Relaxed structures from a DFT study of a free-standing 1.19 nm diameter [110] nanowire of Al2Sc (Fd-3m); 33 atoms per repeat

They can include metastable forms, forms that only their symmetry keeps from distorting, and reference structures, such as a clean host or a free molecule. Many lattices were held, and may come from another functional.

A wire (22 Al and 11 Sc atoms), relaxed in PBEsol:
33
Lattice="5.3436 0 0 0 22.8 0 0 -11.4 19.7454" pbc="T F F"
Sc 2.672 4.967 5.15
Al 0 3.552 5.333
Al 2.672 7.808 5.363
Sc 2.672 2.139 6.137
Sc 0 6.623 6.1
Al 1.341 8.877 7.55
Al 4.002 8.877 7.55
Al 0 1.811 7.575
Al 1.315 4.197 7.661
Al 4.029 4.197 7.661
Al 2.672 6.569 7.663
Al 0 11.224 7.827
Sc 2.672 10.961 9.168
Sc 2.672 1.938 9.349
Sc 0 6.483 9.296
Al 2.672 5.039 9.822
Al 0 9.499 9.826
Al 0 0.637 9.861
Sc 0 3.632 10.352
Sc 2.672 8.055 10.378
Al 1.327 1.194 12.007
Al 4.016 1.194 12.007
Al 2.672 3.475 11.952
Al 1.324 5.79 12.021
Al 4.02 5.79 12.021
Al 1.398 10.343 11.961
Al 3.945 10.343 11.961
Al 0 8.09 12.105
Sc 0 3.382 13.51
Sc 2.672 7.946 13.572
Al 2.672 2.105 14.206
Al 0 6.395 14.357
Sc 2.672 4.966 14.497

A wire (22 Al and 11 Sc atoms), relaxed in r2SCAN:
33
Lattice="5.3436 0 0 0 22.8 0 0 -11.4 19.7454" pbc="T F F"
Sc 2.672 4.976 5.111
Al 0 3.532 5.318
Al 2.672 7.824 5.358
Sc 2.672 2.106 6.103
Sc 0 6.637 6.068
Al 1.343 8.882 7.549
Al 4.001 8.882 7.549
Al 0 1.805 7.587
Al 1.317 4.192 7.645
Al 4.027 4.192 7.645
Al 2.672 6.569 7.65
Al 0 11.215 7.809
Sc 2.672 10.999 9.144
Sc 2.672 1.92 9.345
Sc 0 6.493 9.291
Al 2.672 5.036 9.818
Al 0 9.528 9.833
Al 0 0.624 9.877
Sc 0 3.618 10.351
Sc 2.672 8.065 10.376
Al 1.329 1.189 12.012
Al 4.015 1.189 12.012
Al 2.672 3.475 11.963
Al 1.325 5.792 12.035
Al 4.019 5.792 12.035
Al 1.394 10.353 11.978
Al 3.949 10.353 11.978
Al 0 8.095 12.104
Sc 0 3.37 13.533
Sc 2.672 7.967 13.601
Al 2.672 2.082 14.201
Al 0 6.391 14.376
Sc 2.672 4.958 14.543

A wire (22 Al and 11 Sc atoms, net moment 6.8 μB), relaxed in r2SCAN:
33
Lattice="5.3436 0 0 0 22.8 0 0 -11.4 19.7454" pbc="T F F"
Sc 2.672 4.944 5.116
Al 0 3.491 5.362
Al 2.672 7.805 5.387
Sc 2.672 2.106 6.127
Sc 0 6.589 6.128
Al 1.343 8.91 7.528
Al 4.001 8.91 7.528
Al 0 1.838 7.626
Al 1.317 4.211 7.659
Al 4.026 4.211 7.659
Al 2.672 6.583 7.693
Al 0 11.24 7.829
Sc 2.672 11.016 9.15
Sc 2.672 1.913 9.314
Sc 0 6.488 9.296
Al 2.672 5.035 9.827
Al 0 9.513 9.822
Al 0 0.574 9.862
Sc 0 3.593 10.353
Sc 2.672 8.075 10.399
Al 2.672 3.477 11.95
Al 1.329 1.185 11.977
Al 4.015 1.185 11.977
Al 1.326 5.79 12.028
Al 4.018 5.79 12.028
Al 1.394 10.371 11.953
Al 3.949 10.371 11.953
Al 0 8.103 12.115
Sc 0 3.38 13.498
Sc 2.672 7.955 13.604
Al 2.672 2.065 14.167
Al 0 6.422 14.344
Sc 2.672 4.96 14.538
